Computed values

Compound; Symmetry; System; Theory; Result
hexagonal GaInO3; P6_3/mmc; molybdenum incorporated on the gallium sublattice, 1 out of 6; r²SCAN; "lattice constant a 3.349 Å; lattice constant c 12.12 Å; mean distance from the doped site to its 5 nearest neighbours 2.036 Å; change in volume per atom 2.348 %"
Zn2AgAu2Ca; P-3m1; mercury incorporated on the zinc sublattice, 1 out of 12; r²SCAN; "lattice constant a 4.494 Å; lattice constant c 6.623 Å; mean distance from the doped site to its 7 nearest neighbours 2.953 Å; change in volume per atom 0.926 %"
Al4CuNiRu2; Cm; iron incorporated on the nickel sublattice, 1 out of 4; r²SCAN; "lattice constant a 5.790 Å; lattice constant b 5.791 Å; lattice constant c 6.748 Å; mean distance from the doped site to its 8 nearest neighbours 2.494 Å; change in volume per atom -0.354 %"
Al3NiTi2; P6_3/mmc; -; GGA-PBEsol; "lattice constant a 5.100 Å; lattice constant c 7.761 Å; density 4.472 g/cm³; mean distance to the nearest neighbour 2.569 Å; mean distance from Ni to its 6 nearest neighbours 2.442 Å"
L12 Cu3Pt; -; sodium incorporated on the platinum sublattice, 1 out of 8; r²SCAN; "lattice constant a 3.697 Å; mean distance from the doped site to its 12 nearest neighbours 2.650 Å; change in volume per atom 0.837 %"
Zr4BN2; P2_1/m; -; r²SCAN; "lattice constant a 3.324 Å; lattice constant b 11.19 Å; lattice constant c 5.621 Å"
Ga6AlSb7; Imm2; -; r²SCAN; "lattice constant a 4.346 Å; lattice constant b 30.37 Å; lattice constant c 6.134 Å"
Ir2Nb2Ca; I4/mmm; scandium incorporated on the niobium sublattice, 1 out of 10; r²SCAN; "lattice constant a 4.457 Å; lattice constant c 10.42 Å; mean distance from the doped site to its 4 nearest neighbours 2.690 Å; change in volume per atom 0.464 %"